Computed values

- Si5C3Ge2 (I-4m2), N on the C site (site 1 of 2), N doping level: 16.7%: GFN1-xTB (tight binding) mean density of states in a window of roughly ±0.4 eV centred on EF 0.102 states/eV per atom
- GeO2 (C2221), (110) surface, 4.4 Å film: PBEsol ionization potential 8.28 eV
- ordered In0.6Ga0.4P0.6As0.4 (Cm): PET-OMat-S (machine-learned potential) atomic volume 25.2 Å3/atom
- Cr2Si2Te5S, sheet: WC maximum atom-resolved spin moment 2.862 Bohr magnetons
- Cu3Al (P4/mmm), Cd substituting for Al, 1 in 8: PBE substitution energy 0.96 eV
- GeSnO4 (Cmmm), N substituting for O (next to 2 Ge and 1 Sn), 1 in 16: PBEsol substitution energy 4.31 eV
- Zr2CN (P-3m1), P on the C site (site 2 of 2), 1-in-9 replacement: LDA (remark: doubtful: it includes the strain energy of another functional's geometry) substitution energy 0.22 eV
- PtNiSi2 (Pmn2_1), (100)-oriented surface, d_slab = 5.3 Å: r2SCAN work function φ 4.77 eV